Relaxed structures from a DFT study of RhCl(CO) adsorbed on Al/Rh-terminated RhAl(110) precovered with 4.0 Cl per nm²

They can include metastable forms and reference structures, such as a clean host or a free molecule. Learned potentials proposed many of the starting structures, and made any amorphous part.

A slab (Al32CCl5ORh33), relaxed in rev-vdW-DF2 with the first 32 atoms held:
72
Lattice="10.3569 0 0 -3.4523 9.7646 0 0 0 22.5" pbc="T T F"
Rh 0.863 1.221 6
Al 3.452 1.221 6
Rh 6.042 1.221 6
Al 8.631 1.221 6
Al 0 3.662 6
Rh 2.589 3.662 6
Al 5.178 3.662 6
Rh 7.768 3.662 6
Rh -0.863 6.103 6
Al 1.726 6.103 6
Rh 4.315 6.103 6
Al 6.905 6.103 6
Al -1.726 8.544 6
Rh 0.863 8.544 6
Al 3.452 8.544 6
Rh 6.042 8.544 6
Al 0 0 8.114
Rh 2.589 0 8.114
Al 5.178 0 8.114
Rh 7.768 0 8.114
Rh -0.863 2.441 8.114
Al 1.726 2.441 8.114
Rh 4.315 2.441 8.114
Al 6.905 2.441 8.114
Al -1.726 4.882 8.114
Rh 0.863 4.882 8.114
Al 3.452 4.882 8.114
Rh 6.042 4.882 8.114
Rh -2.589 7.324 8.114
Al 0 7.324 8.114
Rh 2.589 7.324 8.114
Al 5.179 7.324 8.114
Rh 0.839 1.234 10.242
Al 3.447 1.226 10.206
Rh 6.04 1.215 10.204
Rh 2.58 3.665 10.221
Rh 7.781 3.654 10.202
Rh -0.867 6.098 10.192
Al 1.735 6.095 10.208
Rh 4.337 6.076 10.192
Rh 0.874 8.546 10.18
Al 3.451 8.538 10.216
Al -1.721 8.557 10.229
Rh 6.051 8.551 10.201
Al 8.626 1.21 10.259
Al -0.005 3.667 10.263
Al 5.195 3.659 10.261
Al 6.915 6.09 10.264
Rh 4.322 2.375 12.214
Rh 2.593 7.293 12.187
Rh 4.355 9.647 12.238
Rh -0.766 9.748 12.211
Al 6.864 2.395 12.341
Rh 5.999 4.937 12.333
Rh 0.861 4.962 12.252
Rh -2.484 7.33 12.254
Al 5.212 7.301 12.322
Al 0.026 7.358 12.343
Rh -0.829 2.385 12.369
Al 1.665 2.474 12.401
Al 3.514 4.829 12.42
Al -1.677 4.925 12.397
Al 1.748 9.742 12.474
Al 6.888 9.76 12.498
Rh 7.848 3.563 14.169
Cl 2.793 1.756 14.271
Cl 2.35 5.355 14.337
Cl 7.317 8.549 14.408
Cl 2.971 9.628 14.413
C 9.395 2.421 14.467
Cl 6.055 4.849 14.901
O -0.385 1.967 15.384

A slab (Al32CCl5ORh33), relaxed in rev-vdW-DF2 with the first 32 atoms held:
72
Lattice="10.3569 0 0 -3.4523 9.7646 0 0 0 22.5" pbc="T T F"
Rh 0.863 1.221 6
Al 3.452 1.221 6
Rh 6.042 1.221 6
Al 8.631 1.221 6
Al 0 3.662 6
Rh 2.589 3.662 6
Al 5.178 3.662 6
Rh 7.768 3.662 6
Rh -0.863 6.103 6
Al 1.726 6.103 6
Rh 4.315 6.103 6
Al 6.905 6.103 6
Al -1.726 8.544 6
Rh 0.863 8.544 6
Al 3.452 8.544 6
Rh 6.042 8.544 6
Al 0 0 8.114
Rh 2.589 0 8.114
Al 5.178 0 8.114
Rh 7.768 0 8.114
Rh -0.863 2.441 8.114
Al 1.726 2.441 8.114
Rh 4.315 2.441 8.114
Al 6.905 2.441 8.114
Al -1.726 4.882 8.114
Rh 0.863 4.882 8.114
Al 3.452 4.882 8.114
Rh 6.042 4.882 8.114
Rh -2.589 7.324 8.114
Al 0 7.324 8.114
Rh 2.589 7.324 8.114
Al 5.179 7.324 8.114
Rh 0.895 1.199 10.172
Rh 6.051 1.22 10.203
Al 8.646 1.222 10.224
Al 0.008 3.656 10.209
Rh 2.595 3.676 10.185
Al 5.18 3.666 10.205
Rh 7.785 3.653 10.209
Rh -0.865 6.097 10.21
Rh 4.293 6.118 10.246
Al 6.89 6.093 10.231
Rh 0.876 8.53 10.202
Rh 6.035 8.535 10.201
Al 3.465 1.204 10.253
Al 1.725 6.098 10.263
Al -1.713 8.534 10.26
Al 3.463 8.547 10.26
Rh -0.734 2.394 12.206
Rh 4.383 2.447 12.207
Rh 0.905 4.776 12.241
Rh 6.087 4.789 12.208
Rh 7.8 7.23 12.24
Rh 4.437 9.76 12.238
Rh 2.537 0.026 12.325
Al 5.215 0.042 12.347
Al 1.803 2.412 12.326
Al -3.414 9.734 12.348
Al 6.948 2.427 12.437
Al 8.596 4.864 12.441
Al -0.019 7.256 12.366
Rh 2.652 7.298 12.373
Al 3.408 4.907 12.459
Al 5.181 7.333 12.497
Rh 0.959 8.484 14.165
Cl 4.516 4.086 14.3
Cl -0.616 4.219 14.319
Cl 7.362 1.3 14.39
Cl 6.47 7.334 14.405
C 2.553 7.41 14.463
Cl -0.844 9.749 14.904
O 3.168 7.022 15.386

A slab (Al32CCl5ORh33), relaxed in rev-vdW-DF2 with the first 32 atoms held:
72
Lattice="10.3569 0 0 -3.4523 9.7646 0 0 0 22.5" pbc="T T F"
Rh 0.863 1.221 6
Al 3.452 1.221 6
Rh 6.042 1.221 6
Al 8.631 1.221 6
Al 0 3.662 6
Rh 2.589 3.662 6
Al 5.178 3.662 6
Rh 7.768 3.662 6
Rh -0.863 6.103 6
Al 1.726 6.103 6
Rh 4.315 6.103 6
Al 6.905 6.103 6
Al -1.726 8.544 6
Rh 0.863 8.544 6
Al 3.452 8.544 6
Rh 6.042 8.544 6
Al 0 0 8.114
Rh 2.589 0 8.114
Al 5.178 0 8.114
Rh 7.768 0 8.114
Rh -0.863 2.441 8.114
Al 1.726 2.441 8.114
Rh 4.315 2.441 8.114
Al 6.905 2.441 8.114
Al -1.726 4.882 8.114
Rh 0.863 4.882 8.114
Al 3.452 4.882 8.114
Rh 6.042 4.882 8.114
Rh -2.589 7.324 8.114
Al 0 7.324 8.114
Rh 2.589 7.324 8.114
Al 5.179 7.324 8.114
Rh 0.842 1.239 10.242
Al 3.441 1.211 10.229
Rh 6.044 1.225 10.192
Rh 2.586 3.65 10.201
Rh 7.78 3.652 10.202
Rh -0.858 6.105 10.204
Al 1.731 6.106 10.216
Rh 4.348 6.091 10.192
Al -1.733 8.547 10.206
Rh 0.865 8.532 10.18
Al 3.463 8.539 10.208
Rh 6.036 8.55 10.221
Al 8.624 1.223 10.263
Al 0.008 3.67 10.259
Al 5.194 3.656 10.264
Al 6.913 6.087 10.261
Rh 0.987 4.883 12.237
Rh -2.523 7.338 12.214
Rh 2.619 7.331 12.187
Rh -0.816 9.678 12.211
Rh 4.344 2.339 12.254
Al -1.696 4.935 12.341
Al 3.484 4.857 12.322
Rh 5.977 4.903 12.333
Al 1.702 9.728 12.343
Rh 4.239 9.74 12.252
Al 10.306 0.045 12.4
Rh -0.798 2.426 12.369
Al 6.88 2.38 12.396
Al 5.249 7.282 12.419
Al 1.725 2.457 12.498
Al 0.028 7.309 12.474
Rh 7.887 3.615 14.169
Cl 4.359 8.2 14.335
Cl -2.45 8.986 14.271
Cl 3.009 2.46 14.408
Cl 0.541 6.191 14.413
C -0.885 2.528 14.467
Cl 6.078 4.88 14.899
O -0.272 2.119 15.383

A slab (Al32CCl5ORh33), relaxed in rev-vdW-DF2 with the first 32 atoms held:
72
Lattice="10.3569 0 0 -3.4523 9.7646 0 0 0 22.5" pbc="T T F"
Rh 0.863 1.221 6
Al 3.452 1.221 6
Rh 6.042 1.221 6
Al 8.631 1.221 6
Al 0 3.662 6
Rh 2.589 3.662 6
Al 5.178 3.662 6
Rh 7.768 3.662 6
Rh -0.863 6.103 6
Al 1.726 6.103 6
Rh 4.315 6.103 6
Al 6.905 6.103 6
Al -1.726 8.544 6
Rh 0.863 8.544 6
Al 3.452 8.544 6
Rh 6.042 8.544 6
Al 0 0 8.114
Rh 2.589 0 8.114
Al 5.178 0 8.114
Rh 7.768 0 8.114
Rh -0.863 2.441 8.114
Al 1.726 2.441 8.114
Rh 4.315 2.441 8.114
Al 6.905 2.441 8.114
Al -1.726 4.882 8.114
Rh 0.863 4.882 8.114
Al 3.452 4.882 8.114
Rh 6.042 4.882 8.114
Rh -2.589 7.324 8.114
Al 0 7.324 8.114
Rh 2.589 7.324 8.114
Al 5.179 7.324 8.114
Rh 0.889 1.214 10.199
Rh 6.056 1.219 10.215
Al 8.639 1.232 10.236
Al 0.008 3.661 10.207
Rh 2.59 3.66 10.204
Al 5.17 3.663 10.204
Rh 7.768 3.662 10.202
Rh -0.878 6.105 10.216
Al 1.711 6.103 10.248
Rh 4.279 6.116 10.213
Al 6.896 6.093 10.235
Rh 0.872 8.538 10.194
Rh 6.043 8.544 10.182
Al 3.459 1.205 10.26
Al -1.72 8.544 10.268
Al 3.459 8.555 10.256
Rh -0.848 2.496 12.208
Rh 4.373 2.458 12.213
Rh 6.03 4.822 12.208
Rh 0.815 4.866 12.215
Rh 2.526 0.022 12.329
Al 5.197 0.054 12.347
Al -0.021 7.274 12.349
Rh 7.645 7.336 12.27
Rh 4.44 9.749 12.272
Al 0.021 0.004 12.357
Al 1.798 2.41 12.41
Al 3.382 4.919 12.411
Rh 2.645 7.311 12.354
Al 5.16 7.315 12.364
Al 6.939 2.436 12.465
Al 8.6 4.882 12.46
Rh 0.967 8.477 14.16
Cl 0.729 3.18 14.309
Cl 4.457 4.108 14.29
Cl 7.295 1.253 14.414
Cl -2.089 6.08 14.402
C 2.579 7.435 14.454
Cl -0.834 9.747 14.895
O 3.245 7.071 15.351

A slab (Al32Cl4Rh32), relaxed in rev-vdW-DF2 with the first 32 atoms held:
68
Lattice="10.3569 0 0 -3.4523 9.7646 0 0 0 22.5" pbc="T T F"
Rh 0.863 1.221 6
Al 3.452 1.221 6
Rh 6.042 1.221 6
Al 8.631 1.221 6
Al 0 3.662 6
Rh 2.589 3.662 6
Al 5.178 3.662 6
Rh 7.768 3.662 6
Rh -0.863 6.103 6
Al 1.726 6.103 6
Rh 4.315 6.103 6
Al 6.905 6.103 6
Al -1.726 8.544 6
Rh 0.863 8.544 6
Al 3.452 8.544 6
Rh 6.042 8.544 6
Al 0 0 8.114
Rh 2.589 0 8.114
Al 5.178 0 8.114
Rh 7.768 0 8.114
Rh -0.863 2.441 8.114
Al 1.726 2.441 8.114
Rh 4.315 2.441 8.114
Al 6.905 2.441 8.114
Al -1.726 4.882 8.114
Rh 0.863 4.882 8.114
Al 3.452 4.882 8.114
Rh 6.042 4.882 8.114
Rh -2.589 7.324 8.114
Al 0 7.324 8.114
Rh 2.589 7.324 8.114
Al 5.179 7.324 8.114
Rh 0.886 1.204 10.167
Al 3.468 1.22 10.234
Rh 6.047 1.223 10.2
Al 8.644 1.216 10.231
Rh 7.79 3.649 10.208
Al 0.013 3.662 10.215
Rh 2.594 3.68 10.199
Al 5.177 3.658 10.215
Rh -0.869 6.101 10.21
Rh 4.316 6.1 10.228
Al 6.897 6.095 10.246
Al -1.724 8.527 10.238
Rh 0.867 8.537 10.177
Al 3.457 8.545 10.239
Rh 6.033 8.53 10.213
Al 1.723 6.102 10.25
Rh -0.72 2.389 12.216
Rh 4.385 2.42 12.238
Rh 6.094 4.774 12.216
Rh 2.592 7.341 12.247
Rh -0.839 9.736 12.242
Rh 4.42 9.738 12.246
Al 1.829 2.389 12.346
Rh 0.903 4.795 12.264
Rh -2.523 7.241 12.273
Al 5.189 0.005 12.374
Al 6.96 2.396 12.438
Al 8.602 4.867 12.434
Al 0.026 7.288 12.389
Al -3.394 9.728 12.359
Al 3.395 4.934 12.475
Al 5.176 7.326 12.503
Cl -0.617 4.125 14.304
Cl 4.549 4.102 14.302
Cl 7.235 1.174 14.4
Cl 6.503 7.408 14.423
